DD-PBE0 on HSE06 geometries predicts that a Mg atom occupying a Si lattice site neighboring a Sc atom occupying a Si lattice site (Mg_{Si}–Sc_{Si}) in 4H-silicon carbide (4H polytype, charge -1, spin 1, on the hexagonal site of Si and the quasi-cubic site of Si, about C1 symmetry, nucleus: Sc with 4 C at 2.10 to 2.18 Å, part of the defect, 2.1 Å from the atom with the most spin) (remark: transition-metal guests' couplings missed their lab check; the ground state is unsure) has an a_iso(⁴⁵Sc) of 14.4 MHz and a ⁴⁵Sc dipolar hyperfine coupling constant T (A_∥ = a_iso + 2T) of 13.6 MHz. DD-PBE0 on HSE06 geometries predicts that Sc on Ga's site next to interstitial N in wurtzite GaN (P63mc) (charge +2, spin 1/2, about Cs symmetry, nucleus: Sc with 6 N at 2.02 to 2.40 Å, part of the defect, 2.36 Å from the atom with the most spin) (remark: transition-metal guests' couplings missed their lab check) has an a_iso(⁴⁵Sc) of -14.3 MHz and a ⁴⁵Sc dipolar hyperfine coupling constant T (A_∥ = a_iso + 2T) of 1.34 MHz.